the gas-phase dissociation GaCl2(NMe2) → GaCl2 + NMe2 by CCSD(T)//ωB97X-D3(BJ) (remark: not checked against measurements) → dissociation energy at 0 K 3.33 eV
gas-phase dissociation Ru(PhEt)(chd) → Ru(PhEt) + chd, PhEt: ethylbenzene, chd: 1,3-cyclohexadiene by B2GP-PLYP-D3(BJ)//ωB97X-D3(BJ) (remark: not checked against measurements) → dissociation energy at 0 K 4.11 eV
gas-phase dissociation Ge(OH)(dmamp) → Ge(dmamp) + OH, dmamp: 1-dimethylamino-2-methyl-2-propoxo by PBE0-D3(BJ)//ωB97X-D3(BJ) (remark: not checked against measurements) → dissociation energy at 0 K 4.27 eV
gas-phase dissociation Mo(tBu)F5 → MoF5 + tBu by ωB97M-V//ωB97X-D3(BJ) (remark: not checked against measurements) → dissociation energy at 0 K 0.88 eV
gas-phase dissociation WMe6 → WMe5 + CH3 by PBE0-D3(BJ)//ωB97X-D3(BJ) (remark: not checked against measurements) → dissociation energy at 0 K 1.44 eV
vapor-phase elimination of atomic O from SbOCl to give SbCl by B2GP-PLYP-D3(BJ)//ωB97X-D3(BJ) (remark: not checked against measurements) → dissociation energy at 0 K 4.53 eV
FeI2(CO) + CO dissociation channel of the isolated FeI2(CO)2 molecule by ωB97M-V//ωB97X-D3(BJ) (remark: not checked against measurements; a ground state's spin is unsure) → dissociation energy at 0 K 0.54 eV
the gas-phase dissociation Ti(NMe2)(OH)3 → Ti(OH)3 + NMe2 by r2SCAN-D4//ωB97X-D3(BJ) (remark: not checked against measurements) → dissociation energy at 0 K 3.09 eV